Simulation summary

Q: What does PET-OMAD-S (machine-learned potential) give for BN$_5$Sc$_2$Y$_2$ (I4/mmm) (remark: without LO-TO splitting)?
A: The maximum zone-center phonon frequency (no LO-TO splitting) is 1156 cm^-1.

Task: estimate the PBEsol result for TlVC2 (R3m).
Answer: formation enthalpy 0.99 eV per atom

Task: estimate the PBEsol result for Sc$_3$InAl$_2$N$_6$ (scandium indium aluminum nitride) (P3m1) (under 6 GPa).
Answer: lattice parameter a 3.065 Å, unit-cell edge length c 15.02 Å, ρ$_{calc}$ 5.270 g/cm³, mean NN distance 2.148 Å, minimum first-shell distance around Sc 2.170 Å and d$_{max}$ from Sc to its first coordination shell 2.195 Å

Task: estimate the GW (G0W0@LDA) result for magnesium chloride (MgCl$_2$) (P4$_2$/mnm) ((001) in-plane biaxial strain of +2%, no out-of-plane cell relaxation).
Answer: computed E$_{gap}$ 6.96 eV
As measured, unstrained MgCl2 (R-3m) has a band gap of 9.2 eV.